Computed values

r2SCAN meta-GGA predicts that Si₃Ge (P-4m2) at a substitutional Al doping level of 1.5×10²¹/cm³ (4.17% of Si positions) (ordered alloy, periodic array of neutral dopants, site beside 2 Si and 2 Ge, at the undoped r2SCAN lattice, site symmetry mm2, no spin-orbit coupling) (remark: not checked against measurements; another form is close in energy, and other methods may prefer it) has a number of free holes per dopant of 1.
LAK on r2SCAN geometries predicts that crystalline germanium (Fd-3m) with 8.1×10²⁰ cm⁻³ of gallium impurities occupying 1.85% of the lattice sites (neutral dopants in a periodic supercell, undoped r2SCAN lattice parameters, without SOC, CBM taken at L) (remark: not checked against measurements) has a number of free holes per dopant of 1.
r2SCAN meta-GGA predicts that C-doped InP (F-43m, 7.3×10²⁰ cm⁻³, 3.7% of P sites substituted) (periodic impurity array (q = 0), undoped r2SCAN+rVV10 latt. params., w/o SOC) (remark: not checked against measurements) has a number of free holes per dopant of 1.
HSE06 on r2SCAN geometries predicts that Si3Ge (P-4m2) with B on 3.12% of the Ge sites (3.8×10²⁰ cm⁻³) (ordered alloy, periodic array of neutral dopants, at the undoped r2SCAN lattice, no spin-orbit coupling) (remark: not checked against measurements) has a number of free holes per dopant of 1 and a computed band gap of the undoped host of 0.905 eV.
HSE06 on r2SCAN geometries predicts that 4H-SiC (P63mc) doped with aluminum to 1.0×10²¹ cm⁻³ (2.08% of the silicon sites) (neutral dopant in a periodic supercell, hexagonal site with 4 C neighbors, undoped r2SCAN lattice parameters, 3m site symmetry, without SOC) (remark: not checked against measurements; another form is close in energy, and other methods may prefer it) has a number of free holes per dopant of 1.
LAK on r2SCAN geometries gives Si3Ge (P-4m2) with In on 2.08% of the Ge sites (2.5×10²⁰ cm⁻³) (ordered alloy, periodic array of neutral dopants, at the undoped r2SCAN lattice, no spin-orbit coupling) (remark: not checked against measurements) a number of free holes per dopant of 1.
TASK on r2SCAN geometries predicts that Cd-doped InP (F-43m, 6.1×10²⁰ cm⁻³, 3.12% of In sites substituted) (periodic impurity array (q = 0), undoped r2SCAN+rVV10 latt. params., w/o SOC) (remark: not checked against measurements) has a number of free holes per dopant of 1.
TASK on r2SCAN geometries gives Zn-doped InAs (F-43m, 5.6×10²⁰ cm⁻³, 3.12% of In sites substituted) (periodic impurity array (q = 0), undoped r2SCAN+rVV10 latt. params., w/o SOC) (remark: not checked against measurements) a number of free holes per dopant of 1.
HSE06 on r2SCAN+rVV10 geometries gives 2H-phase MoS₂ (P63/mmc) with 2.08% As-for-S substitution (dopant concentration 7.7×10²⁰ cm⁻³) (layered bulk, periodic dopants (q = 0), undoped r2SCAN+rVV10 cell, w/o SOC) (remark: not checked against measurements) a number of free holes per dopant of 1 and a computed band gap of the undoped host of 1.489 eV.
TASK on r2SCAN geometries predicts that SiGe (F-43m) with In on 3.7% of the Ge sites (8.7×10²⁰ cm⁻³) (ordered alloy, periodic array of neutral dopants, at the undoped r2SCAN lattice, no spin-orbit coupling) (remark: not checked against measurements) has a number of free holes per dopant of 1.
r2SCAN meta-GGA gives crystalline Si₃Ge (P-4m2) with 2.5×10²⁰ cm⁻³ of In impurities at 0.694% Si-site occupancy (ordered alloy, periodic array of neutral dopants, site beside 2 Si and 2 Ge, at the undoped r2SCAN lattice, site symmetry mm2, no spin-orbit coupling) (remark: not checked against measurements; another form is close in energy, and other methods may prefer it) a number of free holes per dopant of 1.
r2SCAN meta-GGA gives crystalline silicon (Fd-3m) with 7.7×10²⁰ cm⁻³ of thallium impurities occupying 1.56% of the lattice sites (periodically repeated neutral dopants, lattice constants fixed at the undoped r2SCAN values, no SOC) (remark: not checked against measurements) a number of free holes per dopant of 1.